Formula & System & Method & Remark & E$_{seg}$ at the most stable segregation site, relative to an interstitial site in bulk Mo (negative if bound) [eV] \\
\hline
B at the Σ11 (113)[1-10] symmetric tilt grain boundary in bcc Mo & one solute atom per 0.99 nm² & r²SCAN & this method missed its lab check & -3.75 \\